Calculated properties

CoGa2 (P4/mmm), dilute U solute / r2SCAN / uranium solution energy E_sol at saturation 1.89 eV